DFT results

According to r2SCAN+rVV10, the (001) surface of Pb13Bi10Te15 (space group Cm) has a surface energy of 0.3 J/m2.

At the r²SCAN level, rhombohedral Zr$_{20}$Y$_{17}$N$_{40}$ (space group R$\bar{3}$m) shows a magnetic moment of 0.0 μB/atom.